Computed values

- gaseous TaCl4(OtBu)⁻, doublet, anion of: (tert-butoxo)tetrachlorotantalum: ωB97X-D3(BJ) q_Hirshfeld(Ta) 0.48 e, least positive Hirshfeld charge at a single Cl center -0.36 e, maximum Hirshfeld partial charge among the Cl atoms -0.30 e, Hirshfeld charge on the tert-butoxide ligand -0.19 e, Hirshfeld spin density on Ta 0.79, minimum Hirshfeld spin population on any Cl atom 0.05
- gaseous TaCl5(PMe3)⁻, doublet, anion of: pentachloro(trimethylphosphine)tantalum: ωB97X-D3(BJ) q_Hirshfeld(Ta) 0.34 e, least positive Hirshfeld charge at a single Cl center -0.33 e, maximum Hirshfeld partial charge among the Cl atoms -0.23 e, Hirshfeld charge on the trimethylphosphine ligand 0.09 e, Hirshfeld spin density on Ta 0.74, minimum Hirshfeld spin population on any Cl atom 0.00
- gaseous Ta(SiMe3)Cl4⁻, doublet, anion of: tetrachloro(trimethylsilyl)tantalum: ωB97X-D3(BJ) q_Hirshfeld(Ta) 0.34 e, Hirshfeld charge on the trimethylsilyl ligand -0.25 e, least positive Hirshfeld charge at a single Cl center -0.31 e, maximum Hirshfeld partial charge among the Cl atoms -0.23 e, Hirshfeld spin density on Ta 0.78, Hirshfeld spin population on the trimethylsilyl ligand 0.05
- gaseous Ta(OH)4, name: tetrahydroxotantalum: ωB97X-D3(BJ) q_Hirshfeld(Ta) 0.72 e, Hirshfeld (stockholder) charge on each hydroxo group -0.18 e, Hirshfeld spin density on Ta 0.84, Hirshfeld N_α − N_β for each hydroxo ligand 0.04
- gaseous Ta(O)H⁻, doublet, anion of: hydridooxotantalum: ωB97X-D3(BJ) q_Hirshfeld(Ta) -0.27 e, q_Hirshfeld(O) -0.50 e, q_Hirshfeld(H) -0.23 e, Hirshfeld spin density on Ta 1.00, Hirshfeld spin density on O -0.02, Hirshfeld spin density on H 0.01
- gaseous TaF4(SMe), name: tetrafluoro(methanethiolato)tantalum: ωB97X-D3(BJ) q_Hirshfeld(Ta) 0.88 e, least positive Hirshfeld charge at a single F center -0.22 e, maximum Hirshfeld partial charge among the F atoms -0.21 e, Hirshfeld charge on the methanethiolato ligand -0.03 e
- gaseous Ta(NtBu), name: (tert-butylimido)tantalum: ωB97X-D3(BJ) q_Hirshfeld(Ta) 0.22 e, total Hirshfeld charge of the NC(CH₃)₃ imido fragment -0.23 e, Hirshfeld spin density on Ta 1.04, Hirshfeld spin population of the tert-butylimido group -0.04
- gaseous TaFCl2⁺, doublet, cation of: dichlorofluorotantalum: ωB97X-D3(BJ) q_Hirshfeld(Ta) 0.99 e, q_Hirshfeld(F) -0.12 e, Hirshfeld charge per Cl atom 0.07 e, Hirshfeld spin density on Ta 0.99, Hirshfeld spin density on F 0.00, Hirshfeld spin population per Cl atom 0.00
- gaseous TaO2Cl⁻, doublet, anion of: chlorodioxotantalum: ωB97X-D3(BJ) q_Hirshfeld(Ta) 0.39 e, Hirshfeld charge per O atom -0.53 e, q_Hirshfeld(Cl) -0.33 e, Hirshfeld spin density on Ta 0.98, Hirshfeld spin population per O atom 0.00, Hirshfeld spin density on Cl 0.02
- gaseous Ta(NH2), name: amidotantalum: ωB97X-D3(BJ) q_Hirshfeld(Ta) 0.12 e, Hirshfeld group charge q(NH2) of the amido ligand -0.12 e, Hirshfeld spin density on Ta 1.94, Hirshfeld ρ_spin(NH2) 0.06
- gaseous TaF3, name: tantalum trifluoride: ωB97X-D3(BJ) q_Hirshfeld(Ta) 0.61 e, Hirshfeld charge per F atom -0.20 e
- gaseous Ta(tBu)F4⁻, doublet, anion of: (tert-butyl)tetrafluorotantalum: ωB97X-D3(BJ) q_Hirshfeld(Ta) 0.59 e, net Hirshfeld charge on the tert-butyl fragment -0.34 e, Hirshfeld charge per F atom -0.32 e, Hirshfeld spin density on Ta 0.80, Hirshfeld spin population on the tert-butyl ligand 0.08, Hirshfeld spin population per F atom 0.02